Calculated properties

Crystal, Space group, Functional, Remark, Magnetization M [μB/atom], measured
EuH₂B₂O₃, P31m, r2SCAN meta-GGA, -, 0.88, -
Tl2SiF6, Fm-3m, r2SCAN0, -, 0.00, -
barium iron ruthenium oxide (Ba₃Fe₂RuO₉), R3m, r2SCAN meta-GGA, -, 0.00, -
lutetium cadmium tantalum oxide (LuCd₂TaO₆), P2₁/c, HSE06 hybrid DFT, -, 0.00, -
TbAuGe2, Immm, r2SCAN meta-GGA, 4f moments left out, 0.00, -
CaFe2OS2, Pmmn, r2SCAN meta-GGA, -, 0.00, -
NaCa₂HSiO₄, P2₁, r2SCAN meta-GGA, -, 0.00, -
Tl3SeF, R3c, r2SCAN meta-GGA, -, 0.00, -
Ag3I2Br, Pmmm, r2SCAN+rVV10, -, 0.00, -
GdAl2, P6/mmm, DFT (PBE), -, 0.00, GdAl2 (Fd-3m): saturation moment per atom 2.37 μB
NbVO5, Cm, r2SCAN meta-GGA, -, 0.00, -
Ti₃Ni₄Al intermetallic, P4/mmm, DFT (PBE), -, 0.00, -
Al2Si4O11, P1, r2SCAN meta-GGA, -, 0.00, -
Mn₃O(OH)₅, P1, r2SCAN+U+rVV10, -, 0.00, -
Mn₂VSbO₆, P2₁/c, r2SCAN+U, -, 0.00, -
cesium molybdenum fluoride (Cs₂MoF₆), P3̄m1, r2SCAN+U, the magnetic order is undecided, 0.22, -